Simulation summary

HSE06 predicts that Si on C's site near the interface of SiO2 on the polar faces of 4H-SiC (model 3) (0.5 Å into the 4H-SiC from interface 2, the C face, (000-1), of 4H-SiC against SiO2, at a site bonded to 4 Si) (remark: one site in one model; one charge is only metastable; includes a wider rearrangement of the stack; not converged with the cell's size; this method missed its lab check) has a (+2/+1) charge transition level above the VBM of 4H-SiC of -0.31 eV, a thermodynamic charge-transition level ε(+2/+1) below the conduction-band minimum of 4H-SiC of 3.44 eV, a (+2/+1) charge transition level above the VBM of amorphous SiO2 of 2.34 eV and a (+2/+1) charge transition level below the CBM of amorphous SiO2 of 5.14 eV.